{"compound": "BaSn2As2", "space_group": "P42mc", "system": "(112) surface", "method": "r2SCAN+rVV10", "remark": "may be polar", "surface energy per unit area [J m-2]": 0.68}
{"compound": "hexagonal HfNbMn3Ga", "space_group": "P63mc", "system": "(21-30) surface plane", "method": "DFT-r2SCAN", "surface energy per unit area [J m-2]": 2.14}
{"compound": "Sr2Ag2BiAs", "space_group": "Pmmn", "system": "(120) surface", "method": "r2SCAN+rVV10", "surface energy per unit area [J m-2]": 0.79}
{"compound": "tetragonal MnFe3PtB4", "space_group": "P42mc", "system": "(1 1 1) surface plane", "method": "DFT-r2SCAN", "surface energy per unit area [J m-2]": 2.04}
{"compound": "Rh2NbAl", "space_group": "P4/mmm", "system": "(102) surface", "method": "DFT-r2SCAN", "surface energy per unit area [J m-2]": 2.36}
{"compound": "RbK2LiGe2Si2", "space_group": "Pnma", "system": "(013) surface", "method": "DFT-r2SCAN", "remark": "perhaps lowered by a distortion", "surface energy per unit area [J m-2]": 0.37}
{"compound": "rhombohedral Pd15P2", "space_group": "R-3", "system": "(11-20) surface plane", "method": "DFT-r2SCAN", "surface energy per unit area [J m-2]": 1.51}
{"compound": "tetragonal NbB", "space_group": "I41/amd", "system": "(0 0 1) surface plane", "method": "DFT-r2SCAN", "surface energy per unit area [J m-2]": 3.50}
{"compound": "cubic SrLaAlTiO6", "space_group": "F-43m", "system": "(1 0 0) surface plane", "method": "DFT-r2SCAN", "remark": "may be polar", "surface energy per unit area [J m-2]": 1.57}
{"compound": "triclinic Li5Nb6O18", "space_group": "P1", "system": "(2 -1 0) surface plane", "method": "DFT-r2SCAN", "surface energy per unit area [J m-2]": 0.79}
{"compound": "triclinic CoPd5Si2", "space_group": "P-1", "system": "(1 1 1) surface plane", "method": "DFT-r2SCAN", "surface energy per unit area [J m-2]": 1.54}
{"compound": "monoclinic Ni2BeSi", "space_group": "P21", "system": "(2 1 0) surface plane, non-spin-polarized", "method": "DFT-r2SCAN", "surface energy per unit area [J m-2]": 2.23}
{"compound": "tetragonal Mn5PdPt4", "space_group": "P4/m", "system": "(3 1 2) surface plane", "method": "DFT-r2SCAN", "surface energy per unit area [J m-2]": 2.00}
{"compound": "Zr12Nb3Ni15In10Bi5", "space_group": "C2", "system": "(20-1) surface, no spin", "method": "DFT-r2SCAN", "surface energy per unit area [J m-2]": 1.82}
{"compound": "cubic NbFeCoGa", "space_group": "F-43m", "system": "(3 3 1) surface plane", "method": "DFT-r2SCAN", "surface energy per unit area [J m-2]": 2.38}
{"compound": "trigonal NbV3Cr4Al4", "space_group": "P-3m1", "system": "(10-12) surface plane", "method": "DFT-r2SCAN", "surface energy per unit area [J m-2]": 2.22}